{"formula": "trigonal ordered ZrS0.5Se0.5Te", "sg": "#156", "xc": "LDA", "DOS near E_F (about ±0.2 eV) [states/eV per atom]": 0.266}
{"formula": "rhombohedral SrGaB2O6", "sg": "#148", "case": "+0.5% biaxial strain in the (0001) plane", "xc": "HSE", "DOS near E_F (about ±0.2 eV) [states/eV per atom]": 0.575, "strain energy per atom [meV per atom]": 0.437, "mean biaxial stress (tension positive) [GPa]": 1.054}
{"formula": "tetragonal Sr2RhAg", "sg": "#123", "xc": "TM", "remark": "doubtful", "DOS near E_F (about ±0.2 eV) [states/eV per atom]": 0.291}
{"formula": "hexagonal HfZr2", "sg": "#189", "xc": "HSE", "DOS near E_F (about ±0.2 eV) [states/eV per atom]": 0.580}
{"formula": "orthorhombic Y2AlSi2", "sg": "#71", "case": "-0.5% biaxial strain in the (001) plane", "xc": "HSE", "DOS near E_F (about ±0.2 eV) [states/eV per atom]": 0.365, "strain energy per atom [meV per atom]": 0.520, "mean biaxial stress (tension positive) [GPa]": -0.882}
{"formula": "hexagonal CaAg2Sn3", "sg": "#191", "case": "on the lattice of BaAg2Sn3", "xc": "PBEsol+SOC", "DOS near E_F (about ±0.2 eV) [states/eV per atom]": 0.409}
{"formula": "cubic Ru3Ga", "sg": "#225", "xc": "LDA", "DOS near E_F (about ±0.2 eV) [states/eV per atom]": 1.083, "⟨v_F⟩ [10⁵ m/s]": 2.111, "electron spin polarization in an energy window around E_F [%]": 1.01, "shear modulus (VRH average) [GPa]": 40.00, "E_Hill [GPa]": 114.6, "second-order elastic constant C11 [GPa]": 285.2}
{"formula": "tetragonal CaPd2Ag4", "sg": "#139", "xc": "HSE", "DOS near E_F (about ±0.2 eV) [states/eV per atom]": 0.252, "shear modulus (VRH average) [GPa]": 27.08, "E_Hill [GPa]": 73.60, "second-order elastic constant C11 [GPa]": 113.3, "second-order elastic constant C12 [GPa]": 90.89, "second-order elastic constant C13 [GPa]": 55.28}